Simulation summary

According to rev-vdW-DF2, Cu(P(CH3)3) adsorbed on Al-terminated θ-CuAl2(001) precovered with 10.9 Al per nm² (1.83 nm² cell) has a shortest bond from adsorbate Cu to surface Al of 2.48 Å, a Cu-P bond length within the adsorbate of 2.27 Å and a C-P bond length within the adsorbate of 1.83 Å.